Simulation summary

r²SCAN+rVV10 gives a neutral Y atom on Ga's site in H-covered GaN(000-1) (H on three top atoms in four, 1.05 nm² cell) an average yttrium–host bond length (yttrium in the second atomic layer) of 2.20 Å and a mean Y-host bond distance (Y in the 6th atomic layer) of 2.18 Å.